Computed values

Within BLYP, Cr1 V1 (Pm3̄m) (remark: doubtful) is found to have a ΔE_mix vs. Im3̄m V and Im3̄m Cr of -86.99 meV/atom.